Calculated properties

gaseous IrClBr3⁻, triplet, anion of: tribromochloroiridium
functional: r²SCAN-D4//ωB97X-D3(BJ)
remark: the singlet is spin-contaminated, so the true gap is probably about twice this
electronic energy of the singlet relative to the triplet: 0.22 eV

Li5Ni3N3 (space group #189), single-crystalline, (11-20) top surface, in-plane current with I ⟂ [0001], specularity parameter p = 0 at all surfaces
functional: r²SCAN + a Boltzmann size-effect model
remark: not checked against measurements; its bulk resistivity comes from a calculation that missed its lab check
thin-film resistivity at 295 K (5 nm thick): 135 μΩ cm
thin-film resistivity at 295 K (10 nm thick): 93.0 μΩ cm
thin-film resistivity at 295 K (20 nm thick): 70.2 μΩ cm

amorphous In-Ga oxide (In:Ga = 3:1), In atom (bonded to 6 O; 3.58 Å from the defect) at interstitial H (charge +1; as a hydroxyl; nearest metals In at 2.7 Å, In at 2.8 Å, In at 2.8 Å, In at 3.0 Å and In at 3.0 Å)
functional: LAK on r²SCAN geometries
remark: such values missed their lab check, which had only other elements; a learned potential made the glass; includes a lasting rearrangement of the glass; the sign means little, as η is near 1
quadrupole coupling C_Q of ¹¹⁵In: 203 MHz

unsupported 4-cation-layer slab model of the (0001) surface of α-Al2O3 (corundum, R-3c), pristine surface, indexed using lattice parameters 4.8, 4.8 and 13.0 Å
functional: r²SCAN+rVV10
remark: not checked against measurements
surface energy (mean of both faces): 2.15 J/m2
energy relative to the bulk α (corundum, R-3c) phase: 655.2 meV per cation
magnitude of the difference between its faces' vacuum levels: 0.00 eV

beta-silicon nitride (space group #176), Pd in an interstitial position
functional: DD-RSH-CAM
distance from the Pd atom to its nearest neighbour, N (charge +2): 2.39 Å
distance from the Pd atom to its nearest neighbour, N (charge +1): 2.40 Å
distance from the Pd atom to its nearest neighbour, N (charge 0): 2.42 Å
distance from the Pd atom to its nearest neighbour, Si (charge -2): 2.40 Å

c-boron phosphide, As replacing B, charge state q = 0
functional: PBEsol (partly with r²SCAN force constants) + T-matrix
remark: not checked against measurements; rough, as its electronic state depends on the k-points
resonant phonon-scattering frequency: 3.3 THz

diamond cubic silicon, substitutional Zn adjacent to F in an interstitial position, charge 0, spin 1/2, about Cs symmetry, nucleus: Si with 4 Si at 2.35 to 2.36 Å, 6.09 Å from the atom with the most spin, mean of 2 alike
functional: r²SCAN on HSE06 geometries
remark: the isotropic part lacks core polarization
isotropic ²⁹Si hyperfine coupling a: -11.6 MHz
axial ²⁹Si hyperfine coupling b (A∥ = a + 2b): -3.58 MHz

elementary step C2H4* → 2CH2* on TiN(100) (N/Ti-terminated)
functional: optB88-vdW//rev-vdW-DF2
remark: the same calculation in rev-vdW-DF2 missed its lab check
activation barrier from the adsorbed reactant: 2.60 eV
energy of the transition state relative to the gas-phase reactant: 2.09 eV

MoF6 adsorption complex on Si0.5Ge0.5(100)-(2x1) at an chlorine coverage of one atom per dimer atom, adsorbed without dissociation, 0.82/nm²
functional: r²SCAN+rVV10 in VASP
remark: not checked against measurements; the gap nearly closes, so it's sensitive to the cell and method; one random arrangement of the alloy
adsorption energy (negative if bound): -0.30 eV

GaEt3 adsorbed on chlorinated monoclinic HfO2(-111), with 2.3 terminal Cl and 6.9 bridging Cl per nm², adsorbed without dissociation, 0.76/nm²
functional: rev-vdW-DF2//r²SCAN+rVV10
remark: not checked against measurements
adsorption energy (negative if bound): -0.63 eV

first intermediate in the aqueous cleavage of the Si-Si bond of Si(SiH3)2F-SiH3 (a cluster model of silicon) by F⁻, 3 further explicit waters, etchant at 1 mol/L, associative path; at this point: adduct
functional: ωB97M-V/SMD//B3LYP-D4
Si-Si Wiberg bond order (bond to the leaving group): 0.96
intrinsic atomic orbital charge on the central Si: 0.61 e
intrinsic atomic orbital charge on the leaving Si: 0.36 e

SbI3 on clean Cu(111), coverage 1.14 per nm², reacted: split into Sb (on Cu) and 3 × I (on Cu), 3 I-Sb bonds opened
functional: r²SCAN+rVV10
shortest bond from adsorbate I to surface Cu: 2.66 Å
shortest bond from adsorbate Sb to surface Cu: 2.50 Å

gas-phase reaction GaH(NMe2)2 → GaH(NMe2) + NMe2
functional: ωB97M-V//PBE0-D3(BJ)
remark: not checked against measurements
bond dissociation enthalpy at 298 K: 312.1 kJ/mol
Gibbs energy of reaction at 298 K and 1 bar: 256 kJ/mol
Gibbs energy of reaction at 500 K and 1 bar: 216 kJ/mol
Gibbs energy of reaction at 700 K and 1 bar: 177 kJ/mol

wurtzite gallium(III) nitride, S replacing N adjacent to a native N interstitial, charge 0, Cs symmetry, local vibrational mode: the highest of 4, shared by the defect's N and S
functional: r2SCAN
isotope shift of the harmonic wavenumber (³⁴S in place of ³²S at the defect's S): -7.6 cm-1
isotope shift of the harmonic wavenumber (¹⁵N in place of ¹⁴N at the defect's N): -21.2 cm-1

an interstitial O2 molecule in amorphous In-Zn oxide (In:Zn = 2:1), at a site beside a void where it rests at charge 0 as a triplet O2 molecule, with O bonded to Zn at 2.18 Å, In at 2.62 Å, and O bonded to In at 2.59 Å
functional: HSE06 (relaxed in HSE06)
remark: a learned potential made the glass; not checked against measurements, and a related check on crystals missed; one site in one model; includes a lasting rearrangement of the glass
transition level below conduction band (0/-1): 0.94 eV
transition level below conduction band (-1/-2): -0.02 eV

thermal ALD of TaSi2 on Si-terminated TaSi2(10-12) from TaBr5, then Si2Cl6, then H2, doses: 10 Pa for 2 s then 100 Pa for 10 s then 100 Pa for 10 s, with 5 s purges
functional: a mean-field microkinetic model on optB88-vdW//rev-vdW-DF2 (worse than guessing on published processes)
remark: this model missed its lab check; some by-products' volatility is assumed; no growth of TaSi2; that may be false, as this functional puts deposition too far uphill; not yet steady
net Si growth per cycle (100 °C): 0.0093 atoms/nm²
net Ta growth per cycle (100 °C): 0.00 atoms/nm²
net Si growth per cycle (200 °C): -0.065 atoms/nm²
net Ta growth per cycle (200 °C): 0.00 atoms/nm²

the gas-phase oxidative addition MoCp2 + SiH4 → MoH(SiH3)Cp2
functional: PW6B95-D3(BJ)//ωB97X-D3(BJ)
remark: the same calculation in ωB97M-V missed its lab check on activation energies; spin-contaminated
activation enthalpy at 298 K (from separated reactants, singlet path): 24.8 kJ/mol

the aqueous reaction H2O2 + Ta(O)(OH)2(OTa(O)(OH)2) → Ta(O)(OH)3 + Ta(O)(OH)2(OOH), undissociated molecules at 1 mol/L in pure water, no explicit solvent
functional: LC-ωPBE-D3(BJ)/SMD//B3LYP-D4
remark: checked against only a few measurements
Gibbs energy of reaction at 25 °C: 27.6 kJ/mol

amorphous 1:1:4 indium-gallium-zinc oxide, Zn atom (neighbours O at 2.02, 2.02, 2.03, 2.14 and 2.33 Å; nearest metal Zn at 2.83 Å), pristine, quenched model 1
functional: LAK ΔSCF on r²SCAN geometries
remark: not checked against measurements; a learned potential made the glass
core-level Zn 2p binding-energy shift (relative to its element's mean in the defect-free film): 0.09 eV

InGaZnO4 in the amorphous state, O atom (bonded to 2 Ga and 1 Zn; 3.72 Å from the defect) at an O vacancy holding one H (charge +1; as H on metal; the missing O was bonded to 2 Ga and 1 Zn; nearest metals Ga at 1.8 Å, Zn at 1.8 Å, Ga at 2.9 Å, Zn at 3.8 Å and Ga at 3.9 Å)
functional: r2SCAN
remark: such values missed their lab check; a learned potential made the glass
quadrupole coupling C_Q of ¹⁷O: 4.78 MHz
field-gradient asymmetry η: 0.41

amorphous 3:1:2 indium-gallium-zinc oxide, Zn atom (bonded to 4 O; to 5 O without the defect; 2.65 Å from the defect) at interstitial H (charge +1; as a hydroxyl; nearest metals Zn at 2.3 Å, Ga at 2.4 Å, Zn at 2.7 Å, In at 2.8 Å and Ga at 2.9 Å)
functional: HSE06 on r²SCAN geometries
remark: such values missed their lab check; a learned potential made the glass
quadrupole coupling C_Q of ⁶⁷Zn: 16.5 MHz

amorphous HfOF2, ligand transfer F* + SiCl4 → Cl* + SiFCl3, which hands Cl to a top Hf atom (originally bonded to 6 F), 1.39 nm² cell
functional: ωB97M-V//r²SCAN+rVV10
remark: r2SCAN+rVV10 missed its lab check on barriers; a higher saddle may lie on the way; one site of one small amorphous model
activation barrier (from the adsorbed state): 1.07 eV
transition-state energy (relative to the separated reactants): 0.36 eV
reverse barrier (from the adsorbed products): 0.93 eV
overall barrier (largest rise from any state to a later one, desorption included): 1.07 eV

single N dopant replacing a host atom 3.7 Å under the Rh(100) surface, N displaced from the lattice site after relaxation
functional: RPBE on rescaled rev-vdW-DF2 geometries
remark: the same calculation in rev-vdW-DF2 missed its lab check on pure metals
substitution energy (N taken from gaseous NH3 minus 3/2 H2, Rh returned to solid Rh): 3.75 eV

one Sn atom filling a single Si vacancy in the uppermost plane of the Co/Si-terminated CoSi (100) facet
functional: BEEF-vdW on rescaled rev-vdW-DF2 geometries
remark: the same calculation in rev-vdW-DF2 missed its lab check on pure metals; the clean slab may be magnetic
substitution energy (Sn taken from solid α-Sn, Si returned to solid Si): 0.26 eV